DFT results

## Al4 Ba7 Ge9 (Fmm2, No. 42)
DFT-r2SCAN results
C44: 31.1 GPa
C55: 27.1 GPa
C66: 30.9 GPa

## SrRh4B4 (P42/n)
DFT-r2SCAN results
C11: 276 GPa
C12: 135 GPa
C13: 168 GPa
C33: 366 GPa
C44: 91.8 GPa
C66: 108 GPa